First-principles data

- La2NiPtSn (Pm): DFT-r2SCAN density ρ 8.958 g/cm^3, mean nearest-neighbour (NN) spacing 2.811 Å, mean interatomic distance between nickel and its 9 nearest neighbouring atoms 2.943 Å, mean interatomic distance between platinum and its 9 nearest neighbouring atoms 2.967 Å
- Sc3Co2Zn3 (P31m), Al_Zn, 1-in-9 replacement: DFT-r2SCAN density of states within about 0.4 eV of the Fermi energy 0.784 states/eV per atom